Computed values

| crystal | symmetry | case | method | remark | ΔH_f (E_F = E_VBM + E_g/2) [eV] |
|---|---|---|---|---|---|
| 2H-CuInO2 | P63/mmc | O vacancy, in the growth that favours it most | r2SCAN with HSE06 band edges | further charges may be stable | 2.51 |
| Cd2HgTe2Se | #36 | Cr substitutional on Cd (CrCd), growth conditions giving the lowest defect formation energy | r2SCAN+rVV10 with HSE06 band edges | - | 1.30 |
| MgBa4Si2N6 | #70 | Ba vacancy (VBa), Wyckoff site 16g, x = 0.12, y = 0.12, z = 0.47, growth conditions minimizing the defect's E_form | r2SCAN with HSE06 band edges | further charges may be stable | 2.42 |
| ScSbSe3 | #160 | Sc vacancy (VSc), growth conditions giving the lowest defect formation energy | r2SCAN+rVV10 with HSE06 band edges | further charges may be stable | -0.15 |